DFT results

Within LDA, tetragonal GaAlP$_2$ (space group P$\bar{4}$m2) is found to have a volume of 20 Å³/atom.

Within r²SCAN, tetragonal MgZnSi$_2$As$_4$ (space group I$\bar{4}$) (under uniaxial strain of -3.6% in the [110] direction, other dimensions fixed) is found to have a calculated band gap of 1.4 eV.